First-principles data

Within optB88-vdW, ScGaSb₂ (#156) (remark: doubtful) is found to have an orientationally averaged effective hole mass (harmonic average) of 0.195 mₑ.
Ba₂SnTiO₆ (#123) (-0.5% (110) biaxial strain) was studied in PBE (remark: doubtful), where its orientationally averaged effective hole mass (harmonic average) equals 1.154 mₑ.